missing O atom near the interface of amorphous HfO2 with amorphous Al2O3, site in the amorphous HfO2 film, 4.1 Å off interface 1, CN = 3 (Hf)
functional: HISS
remark: one site in one model; not converged with the cell's size; a lower structure may be missing; the same calculation in HSE06 missed its lab check
transition level above valence band of amorphous HfO2 (+2/+1): 3.89 eV

interstitial oxygen near the interface between amorphous HfO2 and the underlying amorphous SiO2, d = 1.0 Å from interface 2 (a-HfO2 side), Hf_2O_1 neighbour shell at q = +2, Hf_2Si_1 at q = -2
functional: HSE06
remark: one site in one model; the defect moves or rebonds away from this site; this method missed its lab check
transition level above valence band of amorphous HfO2 (+2/0): 1.07 eV
transition level below conduction band of amorphous HfO2 (+2/0): 4.48 eV
transition level above valence band of amorphous SiO2 (+2/0): 1.55 eV
transition level below conduction band of amorphous SiO2 (+2/0): 5.92 eV